| formula | system | functional | remark | result |
|---|---|---|---|---|
| subsurface carbon occupying an interstitial position in Al-terminated Al3Ta(110) | most stable subsurface site at depths of 2.15 to 5 Å, 1.4 C per nm² | rev-vdW-DF2 | this method missed its lab check on pure metals | absorption energy (C referenced to gas-phase CH4 − 2 H2, negative = exothermic) 2.24 eV; energy with respect to surface-adsorbed C -0.41 eV |
| Cl at a subsurface interstitial site of Ta(110) | most stable subsurface site at depths of 2.15 to 4.3 Å, 1.6 Cl per nm² | r²SCAN+rVV10 on rescaled rev-vdW-DF2 geometries | the same calculation in rev-vdW-DF2 missed its lab check on pure metals | reaction energy for HCl(g) → Cl(absorbed) + ½ H2(g) (negative if exothermic) 2.47 eV; energy with respect to surface-adsorbed Cl 5.21 eV |